First-principles data

Calculations on a freestanding (001)-oriented Hf0.5Zr0.5O2 thin film 4 cation layers thick, cut from the ferroelectric orthorhombic Pca2_1 phase (polar axis along c, alternating Hf and Zr planes, clean surfaces labeled by the as-cut polarization) with LDA on r²SCAN+rVV10 geometries (remark: not checked against measurements) yield a bulk energy of the parent phase with respect to monoclinic P21/c bulk of 43.9 meV per cation.
With r²SCAN on r²SCAN+rVV10 geometries, we obtain for a Pbcn ZrO2 (111) slab in vacuum (5 cation layers) (2 adsorbed H2O per face per 48 Å² surface unit cell, indices based on a 5.0 × 5.6 × 5.2 Å unit cell) (remark: not checked against measurements) a bulk energy of the parent phase with respect to monoclinic P21/c bulk of 125.9 meV per cation.
With one-shot HSE06 on r²SCAN+rVV10 orbitals and geometries, we obtain for a free-standing (111) film of 5 cation layers cut from rhombohedral (R3) HfO2 (indexed on a 5.1 × 5.1 × 5.1 Å cell, with 2 H2O taken up on each face per 44 Å² cell, faces named by its polarization as cut) (remark: not checked against measurements) a bulk energy of the parent phase with respect to monoclinic P21/c bulk of 211.0 meV per cation.